Computed values

Ti7Sn3H2 (Cmmm, #65) was studied in r2SCAN meta-GGA, where its E_f equals -0.4 eV/atom.
Within HSE06 with spin-orbit coupling, CsAg5S3 (Pmma, #51) (plane: (0 1 0), donors: 10, acceptors: 10, bias: 0.3, permittivity: 22.4) is found to have a theoretical minimum direct gap minus fundamental gap of 0.04 eV and an n-region electron density-of-states mass m_de of 0.38 mₑ.
LiRuIn2 (Fm-3m) was studied in r2SCAN+rVV10, where its modulus of rigidity (G) equals 47 GPa and its E equals 124 GPa.
rock salt ThC (Fm-3m, #225) was studied in r2SCAN meta-GGA, where its modulus of rigidity (G) equals 78 GPa and its E equals 196 GPa.
Within r2SCAN+U, Cu2Mg3O5 (C2/m, #12) is found to have a maximum local magnetic moment of 0.57 Bohr magnetons, a saturation magnetisation μ_0M_s of 0.00 T and an energy gain of the FM state over the most stable alternative spin configuration of -173 meV per magnetic atom.
Within the Boltzmann equation for a metal (r2SCAN, scaled by Ziman's formula, with PBEsol's spin-orbit correction), ZrTe3 (P21/m, #11) is found to have a Ziman resistivity ρ_e-ph at T = 77 K (r²SCAN plus SOC correction, if any) of 25.41 uOhm cm.
Within Boltzmann equation in r2SCAN, LaCuTeS (P21/c, #14) is found to have a coherence fraction κ_C/(κ_P + κ_C) at room temperature from r2SCAN BTE calculations of 8.00 %, a lattice thermal conductivity anisotropy κ_max/κ_min at room temperature (r2SCAN) of 1.63, a r2SCAN phonon thermal conductivity κ_ph in the direction of poorest heat conduction at room temperature of 1.38 W/m-K, a mode-averaged phonon linewidth normalized by frequency at room temperature with the r2SCAN meta-GGA of 2.3 % and an isotropic average of the lattice thermal conductivity tensor at room temperature (Boltzmann transport, r2SCAN meta-GGA) of 1.76 W/m-K.
Y3VO6 (R-3, #148) was studied in Boltzmann equation in r2SCAN+U, where its proportion of κ_lat due to intermode phonon tunnelling at room temperature (Boltzmann transport, r²SCAN+U) equals 13.78 % and its mean relative phonon linewidth at room temperature (r2SCAN+U) equals 2.8 %.
Na3BaGe3 (C2/m, #12) was studied in r2SCAN meta-GGA, where its theoretical band gap equals 0.0 eV.
Within r2SCAN meta-GGA, TiTaMo (I4mm, #107) is found to have a net magnetization of 0.0 μB per atom.
elpasolite Cs2NaBiBr6 was studied in r2SCAN+rVV10, where its modulus of rigidity (G) equals 11 GPa and its E equals 28 GPa.
Within r2SCAN meta-GGA, ErVO4 (I41/a) is found to have a highest principal lattice thermal conductivity (LTC) at room temperature from an r2SCAN phonon BTE calculation of 7.00 W/m-K.
Cu2ZnGeTe2S2 (Pmn21, #31) was studied in r2SCAN meta-GGA, where its calculated density equals 5.36 g cm⁻³, its energy relative to competing phases equals 54 meV/atom and its E_coh equals 3.31 eV/atom.
Within r2SCAN+rVV10, PbGe3 (P-4m2) is found to have a modulus of rigidity (G) of 33 GPa and an E of 82 GPa.
Pd4InGe (Pnma, #62) was studied in r2SCAN meta-GGA, where its modulus of rigidity (G) equals 25 GPa and its E equals 69 GPa.
Within r2SCAN meta-GGA, SmMo6S8 (R-3) is found to have an E_f of -1.1 eV/atom.